First-principles data

[r2SCAN] a-InGaZnO₄ at a low density of 4.75 g/cm³, O atom (bonded to 2 In and 1 Ga; 3.35 Å from the defect) at interstitial H (charge +1; as a hydroxyl; nearest metals Ga at 2.3 Å, Ga at 2.6 Å, In at 2.7 Å, Ga at 2.9 Å and Ga at 3.1 Å) (remark: such values missed their lab check; a learned potential made the glass; includes a lasting rearrangement of the glass): electric quadrupole coupling constant C_Q of the O-17 nucleus = 6.15 MHz, asymmetry parameter η of the electric field gradient tensor = 0.35